Crystal & Space group & Case & Theory & Remark & Result \\
\hline
zinc-blende GaAs & F-43m & -2% biaxial strain in the (001) plane & GFN1-xTB (tight binding) & - & ΔE vs. the undeformed cell 5.242 meV per atom; direction-averaged in-plane stress σ$_{ip}$ (positive for tension) -1.802 GPa \\
HfZr$_{3}$O$_{8}$ & I$\bar{4}$2m & +1% uniaxial deformation along [110] & PBEsol & - & ΔE vs. the undeformed cell 0.737 meV per atom; uniaxial stress σ (positive in tension) 2.311 GPa \\
MgZnO2 & P3m1 & +3.6% biaxial strain in the (0001) plane, other dimensions held & rigid-ion Morse (force field) & - & ΔE vs. the undeformed cell 27.43 meV per atom; direction-averaged in-plane stress σ$_{ip}$ (positive for tension) 9.451 GPa \\
NbRuO$_{4}$ & Cmmm & (010) biaxial strain, ε = -1% & r²SCAN & - & ΔE vs. the undeformed cell 5.136 meV per atom; direction-averaged in-plane stress σ$_{ip}$ (positive for tension) -7.045 GPa \\
cubic BaTiO$_{3}$ & Pm$\bar{3}$m & (110) biaxial strain, ε = +1.5% & PBEsol & - & ΔE vs. the undeformed cell 6.206 meV per atom; direction-averaged in-plane stress σ$_{ip}$ (positive for tension) 5.363 GPa \\
In$_{3}$Ga$_{3}$AlSb$_{7}$ & R3m & uniaxial strain ∥ [0001]: -3%, transverse dimensions constant & LAK & - & ΔE vs. the undeformed cell 9.099 meV per atom; uniaxial stress σ (positive in tension) -2.833 GPa \\
MoPb2 & P6422 & -2.25% uniaxial strain along [1-100], other dimensions held & PBEsol & - & ΔE vs. the undeformed cell 6.059 meV per atom; uniaxial stress σ (positive in tension) -3.962 GPa \\
MoFeGa$_{2}$Ge$_{2}$ & P$\bar{4}$m2 & uniaxial strain ∥ [100]: +1.6%, transverse dimensions constant & PET-OMat-S (machine-learned potential) & - & ΔE vs. the undeformed cell 1.661 meV per atom; uniaxial stress σ (positive in tension) 2.014 GPa \\
HfSi$_{5}$N$_{8}$ & I$\bar{4}$ & +1.6% uniaxial deformation along [001] & GFN1-xTB (tight binding) & - & ΔE vs. the undeformed cell 1.225 meV per atom; uniaxial stress σ (positive in tension) 2.249 GPa \\
WMo & Cmme & (100) biaxial strain, ε = +2% & PBEsol & doubtful & ΔE vs. the undeformed cell 19.56 meV per atom \\
CuInF$_{4}$ & C2/m & (001) biaxial strain, ε = -2.4% & PBEsol & - & ΔE vs. the undeformed cell 3.804 meV per atom; direction-averaged in-plane stress σ$_{ip}$ (positive for tension) -1.552 GPa \\
CdCO & I2$_{1}$2$_{1}$2$_{1}$ & (001) biaxial strain, ε$_{∥}$ = +3%, ε$_{⊥}$ = 0 & PBE & - & ΔE vs. the undeformed cell 5.255 meV per atom; direction-averaged in-plane stress σ$_{ip}$ (positive for tension) 1.518 GPa \\
ScTaO$_{4}$ & Pnc2 & +1.6% uniaxial deformation along [001] & MACE-MPA-0 (machine-learned potential) & - & ΔE vs. the undeformed cell 1.488 meV per atom; uniaxial stress σ (positive in tension) 2.508 GPa \\
marcasite-type RuSb2 & Pnnm & +2.4% biaxial strain in the (001) plane & vdW-DF-C09 & - & ΔE vs. the undeformed cell 24.14 meV per atom; direction-averaged in-plane stress σ$_{ip}$ (positive for tension) 7.069 GPa \\
B2 ScRu & Pm-3m & +3% biaxial strain in the (111) plane & PET-OMAD-S (machine-learned potential) & - & ΔE vs. the undeformed cell 15.21 meV per atom; direction-averaged in-plane stress σ$_{ip}$ (positive for tension) 5.153 GPa \\
VSn$_{2}$S$_{6}$ & - & two-dimensional (2D) nanosheet, biaxial in-plane strain ε = +2% & PET-OMat-S (machine-learned potential) & - & ΔE vs. the undeformed cell 7.416 meV per atom; mean normal membrane stress (tension positive) 1.509 N/m \\
HfTi$_{3}$O$_{8}$ & Pm & (001) biaxial strain, ε$_{∥}$ = +2%, ε$_{⊥}$ = 0 & PET-OMAD-S (machine-learned potential) & - & ΔE vs. the undeformed cell 7.584 meV per atom; direction-averaged in-plane stress σ$_{ip}$ (positive for tension) 3.943 GPa \\
Hf1 Nb1 O4 & P-4m2, No. 115 & biaxial ε$_∥$ = -1%, (001) plane & PBE & - & ΔE vs. the undeformed cell 4.279 meV per atom; direction-averaged in-plane stress σ$_{ip}$ (positive for tension) -5.886 GPa \\
Zr$_{2}$GeSiO$_{8}$ & I$\bar{4}$ & -1.2% uniaxial deformation along [110] & PW91 & - & ΔE vs. the undeformed cell 1.313 meV per atom; uniaxial stress σ (positive in tension) -3.404 GPa \\
cassiterite (SnO$_{2}$) & - & -3% uniaxial deformation along [001] & PBEsol & doubtful & ΔE vs. the undeformed cell 11.13 meV per atom \\
W$_{2}$GeSi$_{3}$ & Pm & +1.5% uniaxial deformation along [001] & SevenNet-l3i5 (machine-learned potential) & - & ΔE vs. the undeformed cell 2.609 meV per atom; uniaxial stress σ (positive in tension) 3.826 GPa \\
WMo3Te8 & Pmm2 & -2% uniaxial strain along [001] & rev-vdW-DF2 & - & ΔE vs. the undeformed cell 3.994 meV per atom; uniaxial stress σ (positive in tension) -2.504 GPa \\
HfNb$_{3}$Si$_{4}$ & Pm & +1.2% uniaxial deformation along [100] & PET-OMat-S (machine-learned potential) & - & ΔE vs. the undeformed cell 1.974 meV per atom; uniaxial stress σ (positive in tension) 3.211 GPa \\
alpha-NaH$_{2}$N & Fddd & +1.5% uniaxial deformation along [001] & PBEsol+D3(BJ) & - & ΔE vs. the undeformed cell 0.149 meV per atom; uniaxial stress σ (positive in tension) 0.314 GPa \\
vacancy-ordered double perovskite Cs$_{2}$SnCl$_{6}$ & - & (001) biaxial strain, ε$_{∥}$ = +1.5%, ε$_{⊥}$ = 0 & r²SCAN & - & ΔE vs. the undeformed cell 0.551 meV per atom; direction-averaged in-plane stress σ$_{ip}$ (positive for tension) 0.378 GPa \\
stannite Cu$_{2}$CdSnSe$_{4}$ & - & (001) biaxial strain, ε$_{∥}$ = -2.4%, ε$_{⊥}$ = 0 & PET-OMAD-S (machine-learned potential) & - & ΔE vs. the undeformed cell 11.77 meV per atom; direction-averaged in-plane stress σ$_{ip}$ (positive for tension) -3.476 GPa \\
Ta6C2N & P312 & +0.75% biaxial strain in the (0001) plane & MACE-MPA-0 (machine-learned potential) & - & ΔE vs. the undeformed cell 2.081 meV per atom; direction-averaged in-plane stress σ$_{ip}$ (positive for tension) 3.174 GPa \\
BaCaHfTiO$_{6}$ & I$\bar{4}$ & (001) biaxial strain, ε = -4.5% & HSE06 & doubtful: it includes the strain energy of another functional's geometry & ΔE vs. the undeformed cell 88.65 meV per atom \\
B$_{2}$S$_{2}$Te & I4$_{1}$md & -3.6% uniaxial deformation along [110] & PET-MAD-S 1.6 (machine-learned potential) & - & ΔE vs. the undeformed cell 9.773 meV per atom; uniaxial stress σ (positive in tension) -5.318 GPa \\
WMoO$_{6}$ & - & two-dimensional (2D) nanosheet, in-plane uniaxial ε = -1%, ⊥ shortest lattice translation & PET-OMAD-S (machine-learned potential) & doubtful & ΔE vs. the undeformed cell 0.906 meV per atom; uniaxial stress (tension positive) -2.283 N/m \\
zinc-blende GaN & - & +1.5% uniaxial deformation along [111] & MACE-MPA-0+D3(BJ) (machine-learned potential) & - & ΔE vs. the undeformed cell 2.747 meV per atom; uniaxial stress σ (positive in tension) 5.171 GPa \\
MnFePtNi & Pmmm & (001) biaxial strain, ε = +1% & PET-OMat-S (machine-learned potential) & - & ΔE vs. the undeformed cell 1.550 meV per atom; direction-averaged in-plane stress σ$_{ip}$ (positive for tension) 1.812 GPa \\